With MACE-MPA-0 (machine-learned potential), we obtain for Co₇Ag (space group P6̄m2, #187) (+1.2% uniaxial strain along [11-20]) a mean atomic volume of 11.9 Å^3/atom.
Calculations on Mg₂HgZnS₄ (space group R3m, #160) with r²SCAN yield a mean atomic volume of 22.6 Å^3/atom.
With rev-vdW-DF2, we obtain for Bi₅SbS₄Te₅ (space group P3m1, #156) (+2% biaxial strain in the (0001) plane) a mean atomic volume of 30.8 Å^3/atom.
Calculations on CsTlMg₂Sb₂ (space group P3̄m1, #164) with MACE-MPA-0 (machine-learned potential) yield a mean atomic volume of 34.8 Å^3/atom.
Calculations on Ba₂CuAgSb₂ (space group P6̄m2, #187) (-2% uniaxial strain along [11-20]) with r²SCAN yield a mean atomic volume of 30.4 Å^3/atom.
Calculations on SrLi2Au2Al2 (space group R-3m) with rev-vdW-DF2 yield a mean atomic volume of 20.9 Å^3/atom.
With HSE, we obtain for Pd₃P₂O₈ (space group P1̄, #2) a mean atomic volume of 14.1 Å^3/atom.
Calculations on Hf₄GaS₈ (space group F4̄3m, #216) with r²SCAN yield a mean atomic volume of 21.6 Å^3/atom.